First-principles data

Q: What does WC give for a (010) thin film of TiSi (≈10 Å thick, Ti → Hf substitution at the outermost Ti sites)?
A: The N(E) within ~0.2 eV of E_F is 0.572 states/eV per atom.

Q: What does RPBE give for ZrCuSiAs in P4/nmm, tetragonal?
A: The N(E) within ~0.2 eV of E_F is 0.184 states/eV per atom.

Task: estimate the GGA-PBEsol result for ordered W0.25Mo0.75 in P4/mmm, tetragonal.
Answer: N(E) within ~0.2 eV of E_F 0.554 states/eV per atom

Task: estimate the r²SCAN result for the (100) surface of C54 TiSi2 (4.8 Å thick film).
Answer: N(E) within ~0.2 eV of E_F 0.623 states/eV per atom